DFT results

formula  case  theory  remark  electron affinity measured from the bulk E$_{C}$ to the mean of the two surface vacuum levels [eV]
a free-standing (10-10) film of 6 cation layers cut from wurtzite (P63mc) AlN  in-plane lattice relaxed, with areas as cut, bare  one-shot HSE06 on r²SCAN+rVV10 orbitals and geometries  not checked against measurements; the k-mesh can miss a band edge  1.24